DFT results

Task: estimate the r2SCAN on r2SCAN+rVV10 geometries result for a surface Al atom (bonded to F and 4 O, and to O of the adsorbate; 1.7 Å below the adsorbate-free surface's top heavy atom) beside intact adsorbed iPrOH on a-Al2O3 (7.2 F/nm²) (coverage 0.90 × 10¹⁴ cm⁻²) (remark: one small patch, and a learned potential made the glass; the surface is metastable, as it has a lower form).
Answer: ground-state QTAIM charge of Al 2.53 e and Bader charge on core-ionised Al, counting the hole's positive charge 2.99 e